First-principles data

Crystal, Space group, Case, Method, Remark, Result
MoTa2AsP2, "Amm2, #38", -, DFT (r2SCAN), -, E_f -0.8 eV atom⁻¹
Cs2TaNbO6, R3m, -, DFT-LDA, -, harmonic mean of the directional hole effective masses 1.417 mₑ
AlIn3P3N, "Pmm2, #25", -, MACE-MPA-0 (machine-learned potential), -, V/N 21 A^3/atom
intermetallic LaYCd2, "Fm-3m, #225", -, DFT (PBEsol), -, E_f -0.3 eV atom⁻¹
orthorhombic BeSiN2, Pna21, -1.6% biaxial strain in the (001) plane, DFT (r2SCAN), -, elastic strain energy 8.469 meV atom⁻¹; ⟨σ∥⟩ (tension positive) -10.50 GPa
Lu2Sr3O5Te, "P4/mmm, #123", constrained to the Sr3Sc2O5Te lattice, DFT (PBEsol), -, theoretical Eg 2.0 eV
Na2CdSTe, P3m1, +1.12% shear strain between [1-100] and [0001], DFT (PBEsol), without LO-TO splitting, top zone-centre optical mode 252 cm-1
Hg7S4Se3, "R3m, #160", -, DFT (PBEsol), "metallic, and in good metals electrons carry most of the heat; the lattice part leaves out scattering by electrons, so may be too high", lowest q = 0 optical phonon frequency ν_opt (minus sign if imaginary) 14.51 cm-1; average κL at 300 K 0.685 W/m-K; basal-plane (⊥ c) lattice thermal conductivity at T = 300 K 0.658 W/m-K; c-axis lattice thermal conductivity at 300 K 0.738 W/m-K; average κL at 300 K (isotopically pure) 0.686 W/m-K
CdLi2SiSe4, "I-4, #82", -, PET-MAD-S 1.6 (machine-learned potential), without LO-TO splitting, top zone-centre optical mode 404 cm-1
intermetallic TiRhCuGa, "F-43m, #216", -, MACE-MPA-0 (machine-learned potential), -, lowest q = 0 optical phonon frequency ν_opt (minus sign if imaginary) 108.2 cm-1
intermetallic Cu2Al3, "P-3m1, #164", +1% strain applied along the [11-20] axis, DFT (PBEsol), -, lowest q = 0 optical phonon frequency ν_opt (minus sign if imaginary) 119.9 cm-1
InCdPSe, "R3m, #160", -, DFT (r2SCAN), -, me* 0.08 mₑ
Mn2CuGe (manganese copper germanide), "P4/mmm, #123", -, HSEsol, doubtful: it relaxed to a cell whose proportions differ from the given one's by over 8%, D(E) averaged from about 0.2 eV below to about 0.2 eV above EF 0.213 states/eV per atom; spin polarization near EF 12.04 %; polycrystalline shear modulus in the Voigt-Reuss-Hill approximation 50.58 GPa; E_Hill 128.0 GPa; c11 150.0 GPa; c12 34.30 GPa
Sr2Ca4TeSe2S3, C2, -, hybrid DFT (HSE06), doubtful: it includes the strain energy of another functional's geometry, "E_mix (ref. Sr2Ca4TeSe5 and Sr2Ca4TeS5, both C2) 5.642 meV atom⁻¹"
ordered RbCl0.25Br0.75, "Pm-3m, #221", -, DFT (PBEsol), without LO-TO splitting, top zone-centre optical mode 97 cm-1
Cu2HfP2 (copper hafnium phosphide), "P-3m1, #164", under an applied pressure of 4 GPa, r2SCAN-L, -, D(E) averaged from about 0.2 eV below to about 0.2 eV above EF 0.107 states/eV per atom